{"compound": "hexagonal AuAlS2", "space_group": "P63/mmc", "method": "PET-OMat-S (machine-learned potential)", "arithmetic mean of the Voigt and Reuss shear moduli [GPa]": 17.68, "VRH-averaged elastic modulus E [GPa]": 49.24, "C11 [GPa]": 97.89, "C12 [GPa]": 37.09, "C13 [GPa]": 49.53, "C33 [GPa]": 305.8}
{"compound": "Cu3Au-type Pt3In", "method": "r²SCAN", "electronic DOS in a window of about ±0.2 eV centered on the Fermi energy [states/eV per atom]": 0.716, "Fermi velocity averaged over the Fermi surface [10⁵ m/s]": 4.212, "free-carrier plasma energy averaged over all directions [eV]": 5.013, "orientationally averaged ρλ figure of merit [10⁻¹⁶ Ω m²]": 9.661}
{"compound": "tetragonal Sc2HfAg", "space_group": "P4/mmm", "method": "HSE", "Debye temperature from elastic constants [K]": 277.6}
{"compound": "Zr2MoAu", "space_group": "Fm-3m", "system": "+3% biaxial strain in the (001) plane", "method": "LDA", "electronic DOS in a window of about ±0.2 eV centered on the Fermi energy [states/eV per atom]": 0.809, "Fermi velocity averaged over the Fermi surface [10⁵ m/s]": 3.870, "ΔE vs. the undeformed cell [meV atom⁻¹]": 17.49, "⟨σ∥⟩ (tension positive) [GPa]": 5.543}
{"compound": "cubic YPdP", "space_group": "F-43m", "method": "GGA-PBEsol", "remark": "doubtful", "static dielectric constant": 18.7}
{"compound": "Sc3GaN4", "space_group": "Pmmm", "system": "+0.8% biaxial strain in the (010) plane", "method": "GGA-PBEsol", "theoretical minimum direct band gap [eV]": 0.424}
{"compound": "tetragonal BaAlCuAs2", "space_group": "I-4m2", "method": "GGA-PBEsol", "E_f [eV atom⁻¹]": -0.69}
{"compound": "InS", "space_group": "P-6m2", "system": "on the lattice of InSe", "method": "r2SCAN+D3(BJ)", "⟨dNN⟩ [Å]": 2.565, "average distance from the S site to its 3 nearest neighbors [Å]": 2.565}